formula, space group, theory, me* [m_e]
RbKBeH4, Cmcm, DFT-r2SCAN, 0.75
Fr2RbHg2F7, I4/mmm, DFT-r2SCAN, 0.48
Pb2SnCl6, P42/mnm, r2SCAN+rVV10, 0.63
double perovskite Sr2GaTaO6, Fm-3m, DFT-r2SCAN, 1.50